| Crystal | Symmetry | Case | Method | Result |
|---|---|---|---|---|
| Ba4Nd4Zn3PtO15 | P63mc | - | r2SCAN+rVV10 | enthalpy of formation -2.76 eV per atom |
| Sn<sub>5</sub>Te<sub>6</sub> | C2/m, monoclinic | - | r2SCAN+rVV10 | magnetic moment 0.00 μ_B/atom |
| cubic ZrV<sub>2</sub>O<sub>7</sub> | Pa-3, cubic | - | r2SCAN+U | calculated E<sub>P</sub> at the smallest direct gap 0.00 eV; calculated absorption onset relative to the band gap 0.14 eV; refractive-index anisotropy at 589 nm 0.000; real refractive index (589 nm) 2.20 |
| Mg<sub>3</sub>ZnO<sub>4</sub> | Pm-3m, cubic | - | Boltzmann equation in r2SCAN | Wigner coherence term as a fraction of the total lattice thermal conductivity at 300 K (r2SCAN, Boltzmann transport) 2.68 %; ratio of κ<sub>L</sub> in the most conductive direction to that in the least conductive at 300 K (Boltzmann transport, r²SCAN) 1.00; lattice contribution to the thermal conductivity along the least conducting axis at 300 K, calculated by solving the BTE with the r²SCAN functional 23.12 W m-1 K-1; mean ratio of phonon line width to phonon frequency at 300 K (DFT-BTE, r2SCAN) 1.52 %; directionally averaged lattice thermal conductivity κ<sub>L</sub> at 300 K from the r2SCAN phonon BTE 23.12 W m-1 K-1; direction-averaged κ<sub>L</sub> (r2SCAN, 300 K, 20 nm grains) 7.23 W m-1 K-1 |
| Pt<sub>4</sub>SeS<sub>3</sub> | P-4m2, tetragonal | - | r2SCAN+rVV10 | bulk modulus B 142 GPa |
| NbRh<sub>8</sub> | I4/mmm, tetragonal | - | r2SCAN+rVV10 | enthalpy of formation -0.24 eV per atom |
| VO | Pmmn | gap: HSE06, wavelength: 589, thickness: 500 | r2SCAN+U with independent particles and HSE06's gap, at long wavelengths | static refractive index in the independent-particle approximation 2.29; long-wavelength birefringence in the independent-particle approximation 0.098 |
| BaAu2O4 | I41/a | - | r2SCAN+U | r2SCAN+U BTE 4ph share of heat-carrying phonon scattering at T = 300 K 5.4 % |